We ran transition-state theory with Eckart tunneling on PW6B95-D3(BJ)//ωB97X-D3(BJ) on the ligand-exchange pathway from AlH(CH3)2 + SiH2I2 to AlH(CH3)I + SiH2ICH3 in the gas phase (remark: not checked against measurements) and found that its base-10 logarithm of the limiting high-pressure rate constant k∞ in cm³ molecule⁻¹ s⁻¹ at 100 °C is -24.6, its base-10 logarithm of the limiting high-pressure rate constant k∞ in cm³ molecule⁻¹ s⁻¹ at 200 °C is -22.7, its base-10 logarithm of the limiting high-pressure rate constant k∞ in cm³ molecule⁻¹ s⁻¹ at 300 °C is -21.3 and its base-10 logarithm of the limiting high-pressure rate constant k∞ in cm³ molecule⁻¹ s⁻¹ at 400 °C is -20.4.

We ran r2SCAN on InGaZnO4 (R3m) with W on 11.1% of the Zn sites (1.4×10²¹ cm⁻³) (crystal with Ga and Zn in separate layers, periodic array of neutral dopants, at the undoped r2SCAN lattice, site symmetry m, no spin-orbit coupling) (remark: not checked against measurements) and found that its EF relative to the CB edge (undoped host, equal number of excess electrons, jellium countercharge) is 1.887 eV.

We ran DD-PBE0 on HSE06 geometries on the C_i defect in 4H-carborundum in #186 (4H polytype, charge +1, spin 1/2, about C1 symmetry, nucleus: Si with 4 C at 1.83 to 1.88 Å, 2.58 Å from the atom with the most spin, mean of 2 alike) and found that its atomic spin population (Voronoi partitioning) is 0.034 electrons.

When bond scission in adsorbed MoO((CH3)3CN) yielding the adsorbates MoO and (CH3)3CN on the Mo(321) facet is calculated with optB88-vdW//rev-vdW-DF2 (remark: the same calculation in rev-vdW-DF2 missed its lab check), the ETS − EIS, with the adsorbed reactant as initial state is 0.74 eV.

When germanium interstitial migration in aluminium nitride (path: the lowest for long-range travel within one plane, charge 0) is calculated with PBEsol (remark: a rival form or path lies close; not checked against measurements), the ΔP_min, lowest principal value of the transition-state elastic dipole tensor less the orientational average of the ground-state one (P > 0 for expansion) is -13.3 eV, the ΔP2 (ΔP1 ≤ ΔP2 ≤ ΔP3), principal values of the saddle-point elastic dipole minus the orientation-averaged ground-state dipole, positive = expansive is -0.6 eV and the largest eigenvalue of ΔPij = Pij(saddle) − ⟨Pij(ground state)⟩ averaged over orientations (positive for lattice expansion) is 14.0 eV.

When a S_Ni substitutional defect at the Σ9 (221)[1-10] symmetric tilt GB in NiAl (CsCl type) (substituting on the most open Ni site, one solute atom per 0.74 nm²) is calculated with r2SCAN (remark: not checked against measurements), the segregation energy relative to a substitutional site in bulk NiAl (negative = favorable segregation) is -0.98 eV.

When an ordered monolayer of the aminosilane C14H16F17NSi (O-H* + R-SiMe2(NMe2) → O-SiMe2R* + HNMe2, R = 1H,1H,2H,2H-perfluorodecyl) on α-quartz SiO2(0001) with 9.7 geminal silanols per nm² (1.95 molecules per nm², 2 per cell) is calculated with optB88-vdW on rev-vdW-DF2 geometries (remark: not checked against measurements), the SAM formation energy per molecule vs the unfunctionalized surface and gas-phase precursor (negative if exothermic) is -1.64 eV.

We ran scalar-relativistic r2SCAN on the chromium–rhenium neutral-atom pair in isolation (lowest electronic state found, relative to the separate atoms) (remark: not checked against measurements) and found that its interatomic potential at 0.3 Å is 9955.8 eV, its interatomic potential at 0.35 Å is 6627.2 eV, its interatomic potential at 0.4 Å is 4503.3 eV, its interatomic potential at 0.45 Å is 3137.6 eV, its interatomic potential at 0.5 Å is 2247.2 eV and its interatomic potential at 0.6 Å is 1219.3 eV.